First-principles data

clean W(110), ordered monolayer of the phosphonic acid C8H19O3P (R-PO(OH)2 → RPO3H* + ½ H2, R = octyl), 4.72 molecules per nm², 1 per cell by rev-vdW-DF2 (remark: this kind of calculation missed its lab check; such tilts were far too large) → tilt of the tails from the surface normal 35 degrees
clean Cu(111), ordered monolayer of the phosphonic acid C12H24F3O3P (R-PO(OH)2 → RPO3H* + ½ H2, R = 12,12,12-trifluorododecyl), 3.04 molecules per nm², 1 per cell by rev-vdW-DF2 (remark: this kind of calculation missed its lab check; such tilts were far too large) → tilt of the tails from the surface normal 58 degrees
bare Ir(111), ordered monolayer of the phosphonic acid C8H19O3P (R-PO(OH)2 → RPO3H* + ½ H2, R = octyl), 3.93 molecules per nm², 1 per cell by rev-vdW-DF2 (remark: this kind of calculation missed its lab check; such tilts were far too large) → tilt of the tails from the surface normal 50 degrees
bare (111) surface of Cu2O, ordered monolayer of the amine C6H7N (R-NH2 → RNH2*, R = phenyl), 3.23 molecules per nm², 1 per cell by rev-vdW-DF2 (remark: this kind of calculation missed its lab check; such tilts were far too large; a non-stoichiometric surface may be more stable; includes a rearrangement of the surface) → tilt of the tails from the surface normal 51 degrees